Simulation summary

Crystal, Space group, System, Method, Remark, Result
AlFe2O4 spinel, "Fd-3m, no. 227", "+1.5% biaxial strain in the (111) plane, other dimensions held", PBEsol, -, mean nearest-neighbour (NN) spacing 1.886 Å; minimum first-shell coordination distance d_min of O 1.805 Å; distance from oxygen to the furthest atom in its first coordination sphere 1.809 Å
Pb4S2SeTe, -, sheet, PBEsol, -, mean nearest-neighbour (NN) spacing 2.761 Å; thickness excluding van der Waals radii 3.091 Å; lattice parameter a 4.307 Å; lattice constant b 8.731 Å; mean first-shell distance ⟨R⟩ for the Pb site 2.852 Å
Na2MnNiO4, I-4m2, "-2.4% biaxial strain in the (100) plane, other dimensions held", PBEsol, -, mean nearest-neighbour (NN) spacing 1.910 Å; minimum first-shell coordination distance d_min of Ni 1.849 Å; distance from nickel to the furthest atom in its first coordination sphere 1.861 Å
V2TiHfSi4, "Pm, no. 6", +1.5% shear strain between [100] and [010], PBEsol, -, mean nearest-neighbour (NN) spacing 2.450 Å; minimum first-shell coordination distance d_min of Ti 2.570 Å; distance from titanium to the furthest atom in its first coordination sphere 2.800 Å
GaIn5Te2Se4, "P3m1, no. 156", "+1.5% uniaxial strain along [11-20], other dimensions held", PBE+D3(BJ), -, mean nearest-neighbour (NN) spacing 2.701 Å; minimum first-shell coordination distance d_min of Te 2.817 Å; distance from tellurium to the furthest atom in its first coordination sphere 2.822 Å
ordered In0.75Al0.25N, "C2/m, no. 12", "+2% uniaxial strain along [001], other dimensions held", PBEsol, -, mean nearest-neighbour (NN) spacing 2.176 Å; minimum first-shell coordination distance d_min of Al 2.090 Å; distance from aluminum to the furthest atom in its first coordination sphere 2.276 Å
GeBi2Sb2Se7, P3m1, "+1% biaxial strain in the (0001) plane, other dimensions held", rVV10, -, mean nearest-neighbour (NN) spacing 2.909 Å; minimum first-shell coordination distance d_min of Sb 2.868 Å; distance from antimony to the furthest atom in its first coordination sphere 3.090 Å
GeF4, -, sheet, PBE, -, mean nearest-neighbour (NN) spacing 1.804 Å; thickness excluding van der Waals radii 3.459 Å; lattice parameter a 3.833 Å; average Ge-site bond length (6 nearest neighbors) 1.854 Å
NiPdGeSi, "Pm, no. 6", "+4.5% biaxial strain in the (001) plane, other dimensions held", PBE, -, mean nearest-neighbour (NN) spacing 2.433 Å; minimum first-shell coordination distance d_min of Ge 2.501 Å; distance from germanium to the furthest atom in its first coordination sphere 3.006 Å
Ni4YB, "P6/mmm, no. 191", "+3.6% biaxial strain in the (10-10) plane, other dimensions held", r2SCAN, -, mean nearest-neighbour (NN) spacing 2.271 Å; minimum first-shell coordination distance d_min of B 2.045 Å; distance from boron to the furthest atom in its first coordination sphere 2.069 Å
Fe7Pt8Ni, Cmmm, "-3% biaxial strain in the (001) plane, other dimensions held", PBEsol, -, mean nearest-neighbour (NN) spacing 2.588 Å; minimum first-shell coordination distance d_min of Pt 2.585 Å; distance from platinum to the furthest atom in its first coordination sphere 2.683 Å
V3MnLi2O8, "P63mc, no. 186", +1.5% shear strain between [1-100] and [0001], PBE, -, mean nearest-neighbour (NN) spacing 1.919 Å; minimum first-shell coordination distance d_min of O 1.806 Å; distance from oxygen to the furthest atom in its first coordination sphere 2.227 Å
MoGe, "P213, no. 198", on the lattice of RuGe, PBEsol, -, mean nearest-neighbour (NN) spacing 2.441 Å; average Mo-site bond length (4 nearest neighbors) 2.529 Å
ZrS2, -, sheet, PBEsol, -, mean nearest-neighbour (NN) spacing 2.549 Å; thickness excluding van der Waals radii 2.895 Å; lattice parameter a 3.633 Å; average Zr-site bond length (6 nearest neighbors) 2.549 Å
rock salt ZrC, "Fm-3m, no. 225", -, PBEsol, doubtful, mean nearest-neighbour (NN) spacing 2.336 Å
Td-WTe2, -, "+2% uniaxial strain along [010], other dimensions held", PBE+D3(BJ), -, mean nearest-neighbour (NN) spacing 2.749 Å; minimum first-shell coordination distance d_min of W 2.712 Å; distance from tungsten to the furthest atom in its first coordination sphere 2.870 Å